First-principles data

Q: What does r²SCAN give for O bound to the Rh vacancy in RhAl in Pm-3m (O with 4 Al and 1 Rh neighbors)?
A: The smallest ħω of the three localized O modes in a rigid host lattice is 37 meV, the intermediate ħω of the three localized O modes in a rigid host lattice is 37 meV and the vibrational quantum hν of O in a rigid host (stiffest of three modes) is 55 meV.